First-principles data

Si3N4 on the polar faces of GaN, Ga atom (bonded to 3 N at 1.92 to 1.93 Å; 2.0 Å from the defect's centre; 5.9 Å into the GaN from the interface at the Ga face (0001) of GaN) at an N vacancy (charge +1; 6.0 Å into the GaN from the interface at the N face (000-1) of GaN) in a stack; hybrid DFT (HSE06) (remark: one small model of the interface); intrinsic-atomic-orbital (IAO) charge of Ga (ground state) 0.70 e
amorphous Al₂O₃ on an amorphous InGaZnO₄ substrate, Ga atom (bonded to 5 O at 1.81 to 2.21 Å; 3.7 Å from the defect's centre; 0.9 Å into the amorphous InGaZnO4 from the interface) at C on O's site with added H (charge +7; 4.6 Å into the amorphous InGaZnO4 from the interface) in a stack; hybrid DFT (HSE06) (remark: one small model of the interface; includes a wider rearrangement of the stack; an unsure alignment; atoms move off their sites); intrinsic-atomic-orbital (IAO) charge of Ga (ground state) 1.20 e
GaN(0001) with an overlayer of Al₂O₃, Ga atom (bonded to 1 H at 1.82 Å and 4 N at 1.98 to 2.06 Å; bonded to the added H; 3.4 Å into the GaN from the interface at the Ga face (0001) of GaN) at interstitial H (charge -1; 2.7 Å into the GaN from the interface at the Ga face (0001) of GaN) in a stack; hybrid DFT (HSE06) (remark: one small model of the interface; the glass has partly ordered); intrinsic-atomic-orbital (IAO) charge of Ga (ground state) 0.81 e